With HSE06, we obtain for wollastonite (CaSiO3) (space group P-1) a theoretical band gap of 6.65 eV.